- LuAlH6 in R-3m, at 8 GPa: r2SCAN+D4 (remark: doubtful) hole mass (harmonic mean over directions) 0.443 m_e
- SnMgCu₂S₂Se₂ in #5: r²SCAN hole mass (harmonic mean over directions) 0.309 m_e
- C₂₂H₁₄N₂ in #14, at p = 1 GPa: r2SCAN+D3(BJ) hole mass (harmonic mean over directions) 2.044 m_e
- In₄ZnP₄Se in #160, biaxially strained by +0.8% in the (0001) plane: PBEsol hole mass (harmonic mean over directions) 0.136 m_e, energy relative to the unstrained cell 1.277 meV/atom, mean in-plane stress, positive in tension 1.061 GPa
- HfPtS3Te in P3m1: BEEF-vdW hole mass (harmonic mean over directions) 4.458 m_e
- Bi₃InSTe₅ in #8: r2SCAN+rVV10 hole mass (harmonic mean over directions) 0.706 m_e, shear modulus (Hill average) 14.85 GPa, Young's modulus (Hill average) 36.88 GPa, Poisson's ratio (Hill average) 0.242
- GeBr₄ in #121, at p = 6 GPa: rVV10 (remark: doubtful) hole mass (harmonic mean over directions) 0.549 m_e
- NbTlOBr₄ in #5, biaxially strained by +0.8% in the (010) plane: rev-vdW-DF2 hole mass (harmonic mean over directions) 0.574 m_e, energy relative to the unstrained cell 0.283 meV/atom, mean in-plane stress, positive in tension 0.286 GPa